First-principles data

With r²SCAN, we obtain for K2OsO2BrCl3 (Fmm2) (remark: doubtful: the cell and its end members may not have kept one structure) an energy of mixing from K2OsO2Cl4 and K2OsO2Br4 in the I4/mmm structure of 2.630 meV/atom.